{"formula": "HfWSiPd", "sg": "#47", "case": "under 5 GPa pressure", "xc": "PBE", "maximum first-shell W–neighbour separation r_max [Å]": 3.019, "dilatation ΔV/V [%]": -2.533}
{"formula": "NbWAsP3", "sg": "#8", "case": "under 8 GPa pressure", "xc": "PBEsol", "maximum first-shell W–neighbour separation r_max [Å]": 2.653, "dilatation ΔV/V [%]": -4.121}
{"formula": "Hf2W", "sg": "#65", "case": "uniaxial strain ε = -1.2% along [010]", "xc": "PBEsol", "maximum first-shell W–neighbour separation r_max [Å]": 2.635, "mean lateral strain ε_lat [%]": 0.374}
{"formula": "WIrO4", "sg": "#47", "case": "uniaxial strain ε = -0.5% along [100]", "xc": "PBE", "maximum first-shell W–neighbour separation r_max [Å]": 2.060}
{"formula": "HfWO4", "sg": "#7", "case": "(001) in-plane biaxial strain of +1%", "xc": "PBE", "maximum first-shell W–neighbour separation r_max [Å]": 2.183, "strain perpendicular to the (001) plane [%]": -0.989}
{"formula": "WNb2ReS8", "sg": "#25", "xc": "r2SCAN+D3(BJ)", "maximum first-shell W–neighbour separation r_max [Å]": 2.413}
{"formula": "WMo", "sg": "#65", "case": "(010) in-plane biaxial strain of -1%", "xc": "PBE", "maximum first-shell W–neighbour separation r_max [Å]": 2.757, "strain perpendicular to the (010) plane [%]": 0.923}
{"formula": "W2MoSi4Ge2", "sg": "#5", "case": "(001) in-plane biaxial strain of -1.2%", "xc": "PBE", "maximum first-shell W–neighbour separation r_max [Å]": 2.711, "strain perpendicular to the (001) plane [%]": 0.833}